Calculated properties

When orthorhombic Nb2Rh3 [Immm] is calculated with PET-MAD-S 1.6 (machine-learned potential), the formation energy is -0.5 eV/atom.
When trigonal Hf2TiSe3Te3 [P3m1] is calculated with MS-PBEl (remark: doubtful: it includes the strain energy of another functional's geometry), the formation energy is -1.0 eV/atom.
We ran PBEsol on monoclinic CoPd2NiSi4 [Pm] and found that its formation energy is -0.6 eV/atom.
When tetragonal LaGa3 [I4/mmm] is calculated with HSE06 (remark: doubtful: it includes the strain energy of another functional's geometry), the formation energy is -0.5 eV/atom.
We ran RPA@r2SCAN on trigonal NiPtF6 [P312] and found that its formation energy is -1.6 eV/atom.
When tetragonal NiPO4 [I41md] is calculated with r²SCAN, the formation energy is -1.6 eV/atom.
When orthorhombic TaMoPt4 [Pmmm] is calculated with revTPSS (remark: doubtful: it includes the strain energy of another functional's geometry), the formation energy is -0.6 eV/atom.
When monoclinic Ge5Se5S [Cm] is calculated with PBEsol, the formation energy is -0.2 eV/atom.
When trigonal ordered Mg0.5Hg0.25Cd0.25Te [P3m1] is calculated with SCAN, the formation energy is -0.7 eV/atom.
We ran MACE-MPA-0 (machine-learned potential) on tetragonal K3NbO8 [I-42m] and found that its formation energy is -1.6 eV/atom.
When MgCo2In [P4/mmm] is calculated with PBEsol, the formation energy is 0.1 eV/atom.
We ran PBEsol on hemusite (Cu6SnMoS8) and found that its formation energy is -0.4 eV/atom.